Task: estimate the DFT (r2SCAN) result for Al-doped Σ5 (210)[001] symmetric tilt grain boundary in fcc Ir (taking the place of iridium atoms, 6.05 solute atoms per square nanometre).
Answer: shortest Al-Ir distance 2.37 Å, Bader charge of the Al solute 2.26 e and expansion normal to the boundary, relative to the clean one -0.17 Å